DFT results

formula; symmetry; system; functional; remark; result
Pt2PdGa; P4/mmm; -; HISS+SOC; -; "electronic DOS in a window of about ±0.2 eV centered on the Fermi energy 0.343 states/eV per atom; Fermi velocity averaged over the Fermi surface 8.460 10⁵ m/s"
HfSeH2; Pmn21; -; MACE-MPA-0 (machine-learned potential); without LO-TO splitting; top zone-centre optical mode 1228 cm⁻¹
BeS; P42/mnm; +0.5% uniaxial deformation along [001]; DFT (r2SCAN); -; atomic volume 15.2 Å3/atom
ZrV2GaN; Cmcm; -; vdW-DF-cx; -; electronic DOS in a window of about ±0.4 eV centered on the Fermi energy 0.739 states/eV per atom
BeHg3Te4; P-43m; -; DFT (r2SCAN); -; atomic volume 31.8 Å3/atom
HfIrAuIn; F-43m; -; rMS-RPBEl; -; E_form -0.46 eV atom⁻¹
TbMnCoSi2; I-4m2; -; DFT-PBEsol; -; magnetization M 1.47 μB per atom
PtPd2Au; P4/mmm; at the lattice parameters of PtPd2Cu; DFT (r2SCAN); -; "phonon-limited basal-plane resistivity at room temperature 4.561 uOhm cm; phonon-limited resistivity along the c axis at room temperature 4.969 uOhm cm; e-ph coupling constant 0.251; electron mean free path at room temperature 18.07 nm"